Computed values

[r2SCAN+rVV10] Mg_6 on single-layer MoTe2, lowest heaped or upright form: shortest Mg-Mg distance in the cluster = 2.83 Å, shortest distance to a surface Te atom = 3.03 Å, ms of the cluster (Hirshfeld, net) = 0.3 Bohr magnetons, binding energy of the cluster to the surface, relative to the free cluster in the same frozen geometry (positive if bound) = 2.49 eV
[r2SCAN+rVV10] Mg_6 on monolayer h-BN, lowest heaped or upright form: shortest Mg-Mg distance in the cluster = 2.92 Å, shortest distance to a surface N atom = 2.67 Å, Q_Bader of the cluster = 0.21 e, ms of the cluster (Hirshfeld, net) = 0.0 Bohr magnetons, binding energy of the cluster to the surface, relative to the free cluster in the same frozen geometry (positive if bound) = 0.63 eV
[r2SCAN+rVV10] supported Mg4 cluster on the bare (10-10) facet of ZnO in the wurtzite (B4) structure, lowest flat-lying form (remark: the flat form isn't level): shortest Mg-Mg distance in the cluster = 2.99 Å, shortest distance to a surface O atom = 1.97 Å, ms of the cluster (Hirshfeld, net) = 0.0 Bohr magnetons, binding energy of the cluster to the surface, relative to the free cluster in the same frozen geometry (positive if bound) = 7.00 eV
[r2SCAN+rVV10] cluster of 4 Mg atoms on Ta(110), lowest flat-lying form: shortest Mg-Mg distance in the cluster = 3.09 Å, shortest distance to a surface Ta atom = 2.88 Å, Q_Bader of the cluster = 3.79 e, ms of the cluster (Hirshfeld, net) = 0.0 Bohr magnetons, binding energy of the cluster to the surface, relative to the free cluster in the same frozen geometry (positive if bound) = 8.33 eV
[r2SCAN+rVV10] Mg_6 on clean TaC(100), lowest flat-lying form: shortest Mg-Mg distance in the cluster = 3.12 Å, shortest distance to a surface C atom = 2.21 Å, Q_Bader of the cluster = 6.03 e, ms of the cluster (Hirshfeld, net) = 0.0 Bohr magnetons, binding energy of the cluster to the surface, relative to the free cluster in the same frozen geometry (positive if bound) = 10.61 eV